Computed values

formula, case, method, remark, out-of-plane polar off-centering of cations relative to anions in cation plane 1 [Å], out-of-plane polar off-centering of cations relative to anions in cation plane 2 [Å], out-of-plane polar off-centering of cations relative to anions in cation plane 3 [Å], out-of-plane polar off-centering of cations relative to anions in cation plane 4 [Å], out-of-plane polar off-centering of cations relative to anions in cation plane 5 [Å], out-of-plane polar off-centering of cations relative to anions in cation plane 6 [Å]
a shorted capacitor of tetragonal (P4mm) PbZr0.5Ti0.5O3 (001) between V(001) electrodes, "17 cation planes thick, ending in PbO, ordered alloy, bcc V strained to fit the film, single domain, planes counted from the interface that the polarization points away from", r2SCAN+rVV10, not checked against measurements; the electrode is strained by up to 5.3%; an interface reacted, 2.16, 0.40, 0.44, 0.36, 0.47, 0.35
"short-circuited Rh/PbZr₀.₅Ti₀.₅O₃/Rh heterostructure (tetragonal P4mm film, all layers (001)-oriented)", "17 cation planes thick, ending in (Zr,Ti)O2, ordered alloy, fcc Rh strained to fit the film, abrupt single-domain model, planes counted from the interface that the polarization points away from", r2SCAN+rVV10, not checked against measurements; the electrode is strained by up to 6.0%, 0.30, 0.41, 0.33, 0.43, 0.33, 0.43